Computed values

H2 adsorbate on the clean (111) surface of platinum, coverage 0.94 per nm², intact | r2SCAN+rVV10 (remark: at best metastable, as a reacted form is lower in r2SCAN+rVV10) | shortest nonbonded distance from adsorbate H to surface Pt 2.53 Å | largest change in H-H bond length on adsorption 0.009 Å